Relaxed structures from a DFT study of these cases:
- atomic O on the Ni/Si-terminated NiSi(010) surface; axes b < a < c, 1.7 O atoms/nm²
- subsurface interstitial O under the Ni/Si-terminated NiSi(010) surface; axes b < a < c, 1.7 O atoms/nm²
- inward diffusion of O at the Ni/Si-terminated NiSi(010) surface; axes b < a < c, 1.7 O atoms/nm²
- outward diffusion of O at the Ni/Si-terminated NiSi(010) surface; axes b < a < c, 1.7 O atoms/nm²
- the transition state for diffusion of O into the Ni/Si-terminated NiSi(010) surface; axes b < a < c, 1.7 O atoms/nm²

They can include metastable forms, forms that only their symmetry keeps from distorting, and reference structures, such as a clean host or a free molecule. Many lattices were held, and may come from another functional. Learned potentials proposed many of the starting structures, and made any amorphous part.

A slab (28 Ni, 1 O and 28 Si atoms), relaxed in rev-vdW-DF2 with the first 16 atoms held:
57
Lattice="7.6088 0 0 -0.6272 7.5829 0 0 0 23.6" pbc="T T F"
Ni 6.301 1.15 5.5
Ni 0.941 2.583 5.5
Si 3.208 2.787 5.5
Si 6.317 3.427 5.5
Ni 2.183 4.942 5.5
Ni 4.431 6.374 5.5
Si 6.699 6.578 5.5
Si 2.199 7.218 5.5
Si 4.782 0.365 7.181
Si 0.283 1.005 7.181
Ni 2.55 1.209 7.181
Ni 4.799 2.641 7.181
Si 0.664 4.156 7.181
Si 3.774 4.796 7.181
Ni 6.041 5 7.181
Ni 0.681 6.433 7.181
Si 3.199 2.791 8.834
Si 6.321 3.395 8.82
Si 2.199 7.196 8.843
Ni 6.29 1.133 8.86
Ni 0.929 2.569 8.854
Ni 2.169 4.93 8.877
Ni 4.433 6.372 8.866
Si 6.717 6.592 8.863
Si 4.786 0.369 10.548
Si 0.255 1.009 10.544
Ni 2.545 1.214 10.482
Ni 4.788 2.635 10.527
Si 0.638 4.159 10.522
Si 3.801 4.769 10.492
Ni 6.057 4.987 10.466
Ni 0.691 6.477 10.595
Ni 2.207 4.964 12.086
Ni 4.404 6.326 12.131
Ni 6.274 1.133 12.247
Ni 0.901 2.548 12.172
Si 3.13 2.75 12.186
Si 6.282 3.403 12.19
Si 6.616 6.629 12.16
Si 2.375 7.375 12.286
Ni 0.763 6.448 13.522
Si 0.633 4.221 13.689
Ni 4.672 2.654 13.766
Si 3.757 4.864 13.811
Ni 6.053 5.083 13.77
Si 0.178 1.036 14.033
Ni 2.481 1.245 14.043
Si 6.271 2.782 15.333
Si 5.784 6.771 15.296
Si 2.775 7.211 15.26
Ni 0.885 2.782 15.416
Ni 2.07 5.086 15.368
Si 3.154 2.968 15.53
Ni 0.382 7.241 15.745
Ni 4.885 4.428 15.831
O 4.359 7.503 15.802
Si -0.244 4.962 16.059

A slab (28 Ni, 1 O and 28 Si atoms), relaxed in rev-vdW-DF2 with the first 16 atoms held:
57
Lattice="7.6088 0 0 -0.6272 7.5829 0 0 0 23.6" pbc="T T F"
Ni 6.301 1.15 5.5
Ni 0.941 2.583 5.5
Si 3.208 2.787 5.5
Si 6.317 3.427 5.5
Ni 2.183 4.942 5.5
Ni 4.431 6.374 5.5
Si 6.699 6.578 5.5
Si 2.199 7.218 5.5
Si 4.782 0.365 7.181
Si 0.283 1.005 7.181
Ni 2.55 1.209 7.181
Ni 4.799 2.641 7.181
Si 0.664 4.156 7.181
Si 3.774 4.796 7.181
Ni 6.041 5 7.181
Ni 0.681 6.433 7.181
Si 3.19 2.796 8.829
Si 6.315 3.414 8.839
Si 6.691 6.583 8.841
Si 2.206 7.203 8.834
Ni 6.289 1.136 8.863
Ni 0.919 2.57 8.876
Ni 2.174 4.936 8.87
Ni 4.426 6.367 8.872
Si 4.798 0.373 10.547
Ni 2.537 1.207 10.485
Ni 4.797 2.64 10.509
Si 0.644 4.167 10.515
Si 3.792 4.786 10.522
Ni 6.053 5.001 10.537
Ni 0.672 6.442 10.528
Si 0.249 0.967 10.554
Ni 0.907 2.56 12.107
Si 3.127 2.793 12.146
Ni 2.197 4.961 12.132
Si 6.3 3.379 12.19
Ni 4.426 6.374 12.2
Si 2.2 7.265 12.18
Ni 6.35 1.109 12.338
Si 6.699 6.583 12.253
Si 4.701 0.494 13.746
Si 0.655 4.127 13.74
Ni 0.77 6.388 13.749
Ni 4.669 2.753 13.758
Ni 2.451 1.18 13.95
Ni 6.021 4.924 13.85
Si 3.672 4.929 13.983
Si 0.138 0.712 14.361
Ni 4.688 6.565 15.24
Ni 0.824 2.606 15.335
Si 6.236 3.058 15.44
Si 3.025 3.007 15.523
Ni 1.87 4.99 15.549
Si 2.486 7.147 15.572
Si -0.406 5.694 15.727
Ni 4.496 1.411 15.845
O 6.536 7.32 15.759

A slab (28 Ni, 1 O and 28 Si atoms), relaxed in rev-vdW-DF2 with the first 16 atoms held:
57
Lattice="7.6088 0 0 -0.6272 7.5829 0 0 0 23.6" pbc="T T F"
Ni 6.301 1.15 5.5
Ni 0.941 2.583 5.5
Si 3.208 2.787 5.5
Si 6.317 3.427 5.5
Ni 2.183 4.942 5.5
Ni 4.431 6.374 5.5
Si 6.699 6.578 5.5
Si 2.199 7.218 5.5
Si 4.782 0.365 7.181
Si 0.283 1.005 7.181
Ni 2.55 1.209 7.181
Ni 4.799 2.641 7.181
Si 0.664 4.156 7.181
Si 3.774 4.796 7.181
Ni 6.041 5 7.181
Ni 0.681 6.433 7.181
Si 3.19 2.796 8.817
Ni 4.426 6.356 8.847
Si 2.183 7.195 8.839
Ni 6.301 1.142 8.875
Ni 0.928 2.58 8.866
Si 6.334 3.442 8.857
Ni 2.167 4.925 8.878
Si 6.687 6.575 8.86
Si 4.75 0.328 10.51
Ni 2.549 1.233 10.479
Ni 4.809 2.634 10.456
Si 3.83 4.759 10.498
Si 0.293 1.012 10.559
Si 0.674 4.135 10.576
Ni 6.081 5.008 10.591
Ni 0.634 6.437 10.565
Ni 6.22 1.138 12.069
Ni 2.241 4.884 12.107
Si 2.161 7.197 12.05
Si 3.244 2.797 12.186
Si 6.374 3.371 12.181
Ni 4.435 6.319 12.185
Ni 0.939 2.582 12.263
Si 6.761 6.75 12.455
Si 4.731 0.385 13.742
Ni 2.653 1.213 13.742
Ni 6.125 4.998 13.732
Ni 4.904 2.656 13.856
Si 0.796 4.344 13.895
Si 3.876 4.715 14.031
Ni 2.345 6.407 14.103
Ni 6.899 0.928 14.417
Si 0.57 7.518 15.047
Ni 1.098 2.359 15.168
Ni 4.574 6.536 15.37
Si 6.652 3.171 15.463
Si 3.299 2.574 15.597
Ni 2.3 4.57 15.648
Si 5.254 1.192 16.131
Si 6.388 5.505 16.056
O 0.247 6.353 16.277

A slab (28 Ni, 1 O and 28 Si atoms), relaxed in rev-vdW-DF2 with the first 16 atoms held:
57
Lattice="7.6088 0 0 -0.6272 7.5829 0 0 0 23.6" pbc="T T F"
Ni 6.301 1.15 5.5
Ni 0.941 2.583 5.5
Si 3.208 2.787 5.5
Si 6.317 3.427 5.5
Ni 2.183 4.942 5.5
Ni 4.431 6.374 5.5
Si 6.699 6.578 5.5
Si 2.199 7.218 5.5
Si 4.782 0.365 7.181
Si 0.283 1.005 7.181
Ni 2.55 1.209 7.181
Ni 4.799 2.641 7.181
Si 0.664 4.156 7.181
Si 3.774 4.796 7.181
Ni 6.041 5 7.181
Ni 0.681 6.433 7.181
Si 3.194 2.776 8.844
Si 6.32 3.412 8.829
Si 6.703 6.59 8.845
Si 2.19 7.21 8.848
Ni 6.293 1.136 8.877
Ni 0.938 2.568 8.865
Ni 2.17 4.935 8.865
Ni 4.42 6.364 8.878
Si 4.771 0.358 10.538
Si 0.316 0.988 10.516
Ni 4.793 2.64 10.507
Si 0.638 4.155 10.51
Si 3.758 4.751 10.529
Ni 6.056 5.018 10.474
Ni 2.565 1.195 10.57
Ni 0.669 6.439 10.584
Ni 6.344 1.18 12.12
Si 6.344 3.472 12.123
Ni 4.503 6.317 12.113
Si 2.259 7.115 12.131
Ni 0.891 2.574 12.2
Si 3.158 2.766 12.216
Ni 2.096 4.886 12.217
Si 6.778 6.612 12.344
O 3.276 0.198 13.677
Si 4.976 0.388 13.742
Ni 4.883 2.708 13.696
Si 3.721 4.718 13.803
Ni 5.951 5.013 13.822
Si 0.44 4.093 13.952
Si 0.234 1.094 14.056
Ni 0.344 6.41 14.397
Ni 2.227 0.992 15.202
Ni 2.064 4.569 15.366
Ni 5.971 1.28 15.462
Si 5.917 6.688 15.512
Ni 0.504 2.654 15.691
Si 3.543 2.795 15.687
Si 6.008 3.565 15.792
Ni 4.348 5.147 15.976
Si 2.271 6.625 16.036

A slab (28 Ni, 1 O and 28 Si atoms), relaxed in rev-vdW-DF2 with the first 16 atoms held:
57
Lattice="7.6088 0 0 -0.6272 7.5829 0 0 0 23.6" pbc="T T F"
Ni 6.301 1.15 5.5
Ni 0.941 2.583 5.5
Si 3.208 2.787 5.5
Si 6.317 3.427 5.5
Ni 2.183 4.942 5.5
Ni 4.431 6.374 5.5
Si 6.699 6.578 5.5
Si 2.199 7.218 5.5
Si 4.782 0.365 7.181
Si 0.283 1.005 7.181
Ni 2.55 1.209 7.181
Ni 4.799 2.641 7.181
Si 0.664 4.156 7.181
Si 3.774 4.796 7.181
Ni 6.041 5 7.181
Ni 0.681 6.433 7.181
Si 3.188 2.774 8.837
Si 6.332 3.409 8.825
Si 6.681 6.591 8.82
Ni 6.293 1.139 8.891
Ni 0.941 2.568 8.859
Ni 2.172 4.934 8.863
Ni 4.415 6.368 8.88
Si 2.199 7.227 8.85
Si 4.727 0.371 10.538
Si 0.336 1.005 10.518
Ni 4.785 2.651 10.493
Si 0.65 4.14 10.526
Si 3.761 4.76 10.519
Ni 6.049 4.996 10.472
Ni 0.678 6.429 10.475
Ni 2.572 1.206 10.625
Ni 6.311 1.189 12.063
Ni 4.444 6.339 12.095
Si 6.67 6.612 12.131
Si 3.224 2.822 12.242
Si 6.326 3.435 12.154
Ni 2.132 4.944 12.183
Ni 0.946 2.585 12.255
Si 2.125 7.173 12.272
Ni 5.998 5.013 13.745
O 3.502 0.179 13.837
Si 5.217 0.446 13.845
Si 3.737 4.837 13.837
Ni 4.885 2.783 13.884
Si 0.596 4.155 13.936
Ni 0.423 6.4 13.887
Si 0.474 1.086 14.031
Ni 2.574 1.933 14.37
Ni 2.079 5.138 15.378
Si 6.243 6.668 15.416
Si 1.887 7.382 15.374
Ni 6.365 1.289 15.48
Ni 0.789 2.83 15.692
Si 6.249 3.575 15.714
Ni 4.639 5.123 15.937
Si 3.272 3.293 15.984

A slab (28 Ni, 1 O and 28 Si atoms), relaxed in rev-vdW-DF2 with the first 16 atoms held:
57
Lattice="7.6088 0 0 -0.6272 7.5829 0 0 0 23.6" pbc="T T F"
Ni 6.301 1.15 5.5
Ni 0.941 2.583 5.5
Si 3.208 2.787 5.5
Si 6.317 3.427 5.5
Ni 2.183 4.942 5.5
Ni 4.431 6.374 5.5
Si 6.699 6.578 5.5
Si 2.199 7.218 5.5
Si 4.782 0.365 7.181
Si 0.283 1.005 7.181
Ni 2.55 1.209 7.181
Ni 4.799 2.641 7.181
Si 0.664 4.156 7.181
Si 3.774 4.796 7.181
Ni 6.041 5 7.181
Ni 0.681 6.433 7.181
Si 3.192 2.766 8.836
Si 6.331 3.397 8.819
Ni 2.171 4.937 8.85
Si 6.686 6.6 8.823
Si 2.206 7.228 8.845
Ni 6.291 1.135 8.884
Ni 0.934 2.562 8.865
Ni 4.418 6.375 8.897
Ni 4.802 2.642 10.52
Si 0.653 4.159 10.519
Si 3.747 4.725 10.492
Ni 6.047 4.98 10.452
Ni 0.684 6.446 10.464
Si 4.76 0.39 10.565
Si 0.293 1.038 10.573
Ni 2.561 1.212 10.591
Ni 4.455 6.286 12.03
Si 6.683 6.62 12.084
Ni 6.318 1.167 12.248
Ni 0.938 2.63 12.244
Si 3.21 2.792 12.209
Si 6.322 3.444 12.176
Ni 2.145 4.972 12.168
Si 2.198 7.232 12.261
O 3.585 0.34 13.739
Ni 6.031 5.086 13.732
Si 3.739 4.799 13.801
Ni 0.527 6.453 13.781
Ni 4.879 2.784 13.856
Si 0.579 4.201 13.969
Si 4.652 7.58 13.974
Si 0.588 1.169 14.056
Ni 2.383 2.679 14.437
Si 2.609 0.013 15.227
Ni 6.386 1.295 15.365
Ni 2.089 5.254 15.361
Ni 4.604 5.861 15.648
Si 6.695 6.736 15.559
Si 5.991 3.707 15.712
Ni 0.487 2.973 15.827
Si 3.589 3.694 16.102

A slab (28 Ni, 1 O and 28 Si atoms), relaxed in rev-vdW-DF2 with the first 16 atoms held:
57
Lattice="7.6088 0 0 -0.6272 7.5829 0 0 0 23.6" pbc="T T F"
Ni 6.301 1.15 5.5
Ni 0.941 2.583 5.5
Si 3.208 2.787 5.5
Si 6.317 3.427 5.5
Ni 2.183 4.942 5.5
Ni 4.431 6.374 5.5
Si 6.699 6.578 5.5
Si 2.199 7.218 5.5
Si 4.782 0.365 7.181
Si 0.283 1.005 7.181
Ni 2.55 1.209 7.181
Ni 4.799 2.641 7.181
Si 0.664 4.156 7.181
Si 3.774 4.796 7.181
Ni 6.041 5 7.181
Ni 0.681 6.433 7.181
Si 3.184 2.797 8.83
Si 6.326 3.431 8.849
Si 2.207 7.171 8.817
Ni 6.287 1.141 8.857
Ni 0.91 2.587 8.884
Ni 2.167 4.926 8.877
Ni 4.443 6.352 8.868
Si 6.714 6.568 8.866
Ni 2.575 1.154 10.342
Si 4.78 0.375 10.514
Si 0.25 0.972 10.52
Ni 4.802 2.663 10.509
Si 3.748 4.795 10.546
Si 0.663 4.17 10.561
Ni 6.045 5.011 10.557
Ni 0.697 6.462 10.617
Ni 0.823 2.587 12.224
Si 6.32 3.392 12.214
Ni 4.357 6.429 12.208
Ni 6.303 1.127 12.264
Si 3.416 2.863 12.323
Ni 2.169 4.878 12.269
Si 6.692 6.592 12.296
O 2.469 1.432 12.433
Si 2.092 7.235 12.566
Ni 6.085 4.946 13.823
Si 4.822 0.41 13.916
Si 3.814 4.848 13.876
Si 0.666 4.106 14.022
Ni 4.868 2.699 14.055
Ni 0.56 6.4 14.062
Si 0.296 0.916 14.168
Ni 2.788 0.619 15.001
Ni 2.259 5.019 15.469
Ni 6.14 0.963 15.631
Ni 0.978 2.519 15.554
Si 3.203 2.861 15.729
Si 6.476 3.301 15.738
Si 6.327 6.407 15.66
Ni 4.719 4.702 15.96
Si 3.688 6.818 16.081

A slab (28 Ni, 1 O and 28 Si atoms), relaxed in rev-vdW-DF2 with the first 16 atoms held:
57
Lattice="7.6088 0 0 -0.6272 7.5829 0 0 0 23.6" pbc="T T F"
Ni 6.301 1.15 5.5
Ni 0.941 2.583 5.5
Si 3.208 2.787 5.5
Si 6.317 3.427 5.5
Ni 2.183 4.942 5.5
Ni 4.431 6.374 5.5
Si 6.699 6.578 5.5
Si 2.199 7.218 5.5
Si 4.782 0.365 7.181
Si 0.283 1.005 7.181
Ni 2.55 1.209 7.181
Ni 4.799 2.641 7.181
Si 0.664 4.156 7.181
Si 3.774 4.796 7.181
Ni 6.041 5 7.181
Ni 0.681 6.433 7.181
Ni 6.284 1.143 8.85
Si 3.193 2.79 8.842
Si 2.21 7.165 8.805
Ni 0.916 2.588 8.899
Si 6.327 3.435 8.85
Ni 2.168 4.922 8.88
Ni 4.439 6.349 8.865
Si 6.705 6.57 8.86
Ni 2.582 1.119 10.346
Si 4.801 0.363 10.528
Si 0.232 0.981 10.52
Ni 4.813 2.666 10.513
Si 3.755 4.808 10.549
Si 0.65 4.179 10.558
Ni 6.042 5.013 10.567
Ni 0.678 6.465 10.608
Ni 0.784 2.606 12.216
Ni 4.365 6.412 12.244
Ni 6.276 1.139 12.273
Si 3.426 2.931 12.307
Si 6.282 3.442 12.282
Ni 2.182 4.903 12.252
Si 6.656 6.595 12.275
O 2.466 1.516 12.389
Si 2.148 7.286 12.459
Ni 0.615 6.399 13.92
Si 4.835 0.395 13.97
Ni 4.843 2.704 14.043
Si 0.672 4.119 13.971
Si 3.765 4.832 14.021
Ni 6.038 5.012 13.986
Si 0.315 0.929 14.083
Ni 2.711 0.728 14.857
Ni 0.926 2.498 15.535
Ni 6.23 1.138 15.568
Si 3.167 2.816 15.623
Ni 2.158 4.831 15.551
Ni 4.18 6.466 15.569
Si 6.476 3.448 15.654
Si 6.52 6.593 15.73
Si 1.311 6.785 16.27
